Compound	Space group	System	Theory	Remark	Result
GaBNAs	#38	-	AK13	-	orientationally averaged electronic relative permittivity εr,∞ 6.081; orientationally averaged refractive index in the long-wavelength limit 2.466
Si5CGe4	#160	-3% [0001] uniaxial strain	DFT-r2SCAN	-	mean atomic volume 18.7 Å^3/atom
CsRbLi2Zn2O4	C222	-2% uniaxial strain along [001]	DFT-r2SCAN	-	strain energy 2.185 meV/atom; uniaxial stress (+ tensile, − compressive) -2.398 GPa
PtNO2F6	#65	-	DFT (LDA)	doubtful: it includes the strain energy of another functional's geometry	enthalpy of formation -1.19 eV/atom
BF2	#14	-	HSE06+D3	-	lowest zone-center optical phonon frequency (negative if imaginary) 45.62 cm^-1
Sn3STe3Se2	#1	-	HSE06+D3(BJ)	-	D(E) averaged from about 0.2 eV below to about 0.2 eV above EF 0.340 states/eV per atom
BaMgPH	#156	-	PET-OMat-S (machine-learned potential)	-	bulk modulus K 39 GPa
CaAgInSe3	#8	-	DFT-HSE06	-	theoretical minimum vertical band gap 1.320 eV